DFT-PBEsol gives the Ta_As defect (6-fold site) in alpha-As2Te3 (1 out of 12) (remark: doubtful: the moment doesn't fit the electron count, so bands are partly filled on this k-mesh) a total spin magnetic moment of the cell of 0.696 μ_B and a max. atomic spin moment ms of 0.432 μ_B. DFT (LDA) gives the As_S defect (site 3 of 3) in hexagonal SnCuLa3S7 (P6_3, hexagonal) (1 out of 28) a total spin magnetic moment of the cell of 1 μ_B and a max. atomic spin moment ms of 0.448 μ_B. DFT (r2SCAN) gives the Cd_V defect in triclinic V2BaP4O14 (P-1, triclinic) (1 out of 4) a total spin magnetic moment of the cell of 4.999 μ_B and a max. atomic spin moment ms of 1.708 μ_B. DFT-PBEsol predicts that the Au_Cd defect (site 1 of 4) in rhombohedral Zn2Cd2S3Se (R3m, rhombohedral) (1 out of 12) (remark: doubtful) has a total spin magnetic moment of the cell of 0.361 μ_B and a max. atomic spin moment ms of 0.063 μ_B.